First-principles data

CuPt₂Mo [Pmmm] was studied in PBEsol, where its lowest Γ-point phonon frequency excluding acoustic modes (imaginary reported as negative) equals 97.02 cm⁻¹.

Within r2SCAN, AgAu2TeSe3I [Cm] (+3% uniaxial strain along [001]) is found to have a V/N of 29.5 Å³/atom.

Within PBEsol, In₈Au₂PdNi [I4/mmm] (on the lattice of NiPdAu2Sn8) (remark: without LO-TO splitting) is found to have a highest phonon wavenumber at q = 0 (without LO–TO splitting) of 161 cm⁻¹.

Within rSCAN, Cu₃Rh [Cmmm] is found to have a V/N of 12.2 Å³/atom.

Ca₂CO₄ [Pnma] was studied in PBEsol (remark: without LO-TO splitting), where its highest phonon wavenumber at q = 0 (without LO–TO splitting) equals 1030 cm⁻¹.

Within HISS, ZrZn₂O₄ [Imma] is found to have a calculated minimum direct band gap of 5.360 eV.

Ga₂InN₂As [Imm2] was studied in HSE06, where its V/N equals 15.9 Å³/atom.

Within HSE06+D3(BJ), Sn2S3Se [C2/m] is found to have a calculated minimum direct band gap of 1.521 eV.

Mn₃Nb₂Ge [R3̄m] was studied in PBEsol+SOC, where its density of states N(E) averaged over approximately EF ± 0.2 eV equals 0.976 states/eV per atom, its maximum local spin moment equals 1.251 μB and its largest single-atom μ_orb (magnitude) equals 0.003 μB.

Within TPSS, HgCd₄S₄Te [Imm2] (remark: doubtful: it includes the strain energy of another functional's geometry) is found to have a formation enthalpy of -0.45 eV atom⁻¹.

GaSnAgF₆ [P312] (at 15 GPa) was studied in rMGGAC, where its calculated band gap equals 2.38 eV.

Sn₃CdCaO₈ [Cm] was studied in B3LYP, where its calculated minimum direct band gap equals 4.011 eV.

In4AlBi3Sb2 [C2] was studied in SevenNet-0 (machine-learned potential), where its V/N equals 37.4 Å³/atom.

Ca4AgAs [P2/m] was studied in rVV10 (remark: without LO-TO splitting), where its highest phonon wavenumber at q = 0 (without LO–TO splitting) equals 187 cm⁻¹.

CuCaPN [P4/nmm] was studied in MACE-MPA-0 (machine-learned potential), where its B0 equals 97 GPa.

Within MS0, NaSbSe2 [R-3m] (-0.75% biaxial strain in the (11-20) plane) is found to have an E_strain of 1.039 meV per atom and an average in-plane stress (tensile positive) of -0.689 GPa.